Calculated properties

* InAl₃AsBi₃ (space group Amm2): MGGAC computed electronic band gap 0.60 eV
* SnSi₆C (space group P4̄2m): DFT (LDA) E_form 0.29 eV per atom
* In₂Al₄P₃As₃ (space group P3m1): GFN1-xTB (tight binding) lowest zone-center optical phonon frequency (negative if imaginary) 18.70 cm-1
* beryllium zinc lead telluride (BeZn₂PbTe₄) (space group P4̄2m): DFT-PBEsol lowest zone-center optical phonon frequency (negative if imaginary) 31.31 cm-1
* Al₂TeSe₄ (space group I4/m): DFT-PBEsol directionally averaged hole effective mass (harmonic mean) 0.869 m0, arithmetic mean of the Voigt and Reuss shear moduli 22.03 GPa, Young's modulus (Voigt–Reuss–Hill average) 50.61 GPa, C11 51.61 GPa, C12 -4.33 GPa, C13 12.24 GPa
* Zr-Mo-Pd compound Zr₂MoPd (space group P4/mmm): PET-MAD-S 1.6 (machine-learned potential) arithmetic mean of the Voigt and Reuss shear moduli 39.04 GPa, Young's modulus (Voigt–Reuss–Hill average) 105.6 GPa, C11 173.0 GPa, C12 107.2 GPa, C13 82.51 GPa, C33 187.2 GPa
* Mg-Ag-In-Sn compound MgAgInSn (space group P3m1): DFT (LDA) cell volume per atom 23.4 Å³/atom
* cesium silver oxide (Cs₃AgO₂) (space group Ibam): r²SCAN+D3(BJ) average electronic part of the relative permittivity 3.689, long-wavelength index of refraction (isotropic average) 1.921
* ordered AlAs₀.₈Sb₀.₂ (space group I4̄m2): DFT-r2SCAN CBM effective mass 0.35 m0
* lead silicide (PbSi₇) (space group R3): GFN1-xTB (tight binding) cell volume per atom 21.7 Å³/atom
* Zr₂Pb₂CGe₃ (space group Pmm2): DFT-HSE06 (remark: without LO-TO splitting) highest Γ-point phonon frequency 581 cm-1
* In₄NP₃ (space group R3m): PET-OMAD-S (machine-learned potential) (remark: without LO-TO splitting) highest Γ-point phonon frequency 500 cm-1
* barium yttrium oxide (Ba₂Y₂O₅) (space group C2/m), ε_[100] = -3%, uniaxial: r²SCAN+D3(BJ)-ATM average electronic part of the relative permittivity 3.936, long-wavelength index of refraction (isotropic average) 1.984
* scandium indium aluminum nitride (Sc₂InAl₂N₅) (space group R3̄m), (0001)-plane biaxial strain: -2.4%: DFT-r2SCAN lowest zone-center optical phonon frequency (negative if imaginary) 106.6 cm-1, Tr(κ_L)/3 at 300 K 17.41 W/mK, in-plane (⊥ c) lattice thermal conductivity at 300 K 21.48 W/mK, κ_L along the c axis at 300 K 9.260 W/mK, average κ_L at 300 K (isotopically pure) 17.42 W/mK
* Mg2ScSn (space group P4/mmm), +2.4% biaxial strain in the (001) plane: DFT-HSE06 lowest zone-center optical phonon frequency (negative if imaginary) 137.4 cm-1
* KLa₂TaS₄O₂ (space group P1̄): DFT-HSE06 computed minimum direct energy gap 2.505 eV